Simulation summary

Q: What does hybrid DFT (HSE06) give for L1₁-ordered PtCu (-1.5% strain applied along the [11-20] axis)?
A: The theoretical Eg is 0.0 eV.

Q: What does DFT (r2SCAN) give for GaAl4AsSb4 (space group Imm2)?
A: The electron band mass is 0.12 m_0.

Task: estimate the HISS result for Ag2CdGeTe3Se (space group Cm, no. 8).
Answer: cell volume per atom 30 Å³ per atom

Task: estimate the r²SCAN+D3(BJ) result for AsS2 (space group P21, no. 4).
Answer: cell volume per atom 23 Å³ per atom